Computed values

A sheet of GeBiSbS4 (two layers, turned 180°, S over a deeper S) was studied in PBEsol (remark: doubtful), where its work function Φ equals 5.93 eV.